Computed values

r²SCAN+rVV10 gives the reaction O-Zr(NMe2)3* + H2O + H2O → O-Zr(NMe2)2(OH)* + HNMe2 + H2O (co-reactant's ligand exchange; following O-H* + Zr(NMe2)4 → O-Zr(NMe2)3* + HNMe2; the grafted Zr is bonded to one O and one OH of the surface) on OH-terminated α-cristobalite SiO₂(101), 4.9 single SiOH/nm² (1.63 nm² supercell) (remark: this method missed its lab check on barriers; a barrierless path may exist) a transition-state energy relative to the adsorbed state of 0.21 eV, an ETS − E(separated reactants) of -1.15 eV, a backward barrier from the adsorbed products of 0.61 eV and an energetic span δE, max(Ej − Ei) with state j after state i, desorption included of 1.16 eV.

r²SCAN+rVV10 predicts that the reaction SiH2Cl2(g) → SiHCl2* + H* (dissociative adsorption) at the two atoms of one dimer (bare Si and bare Si) on clean Si(001)-(2×1) under −3.0% biaxial strain (2.22 nm² supercell) (remark: this method missed its lab check on barriers) has a transition-state energy relative to the adsorbed state of 0.25 eV, an ETS − E(separated reactants) of -0.21 eV, an activation energy of the reverse reaction of 2.12 eV and an energetic span δE, max(Ej − Ei) with state j after state i of 0.25 eV.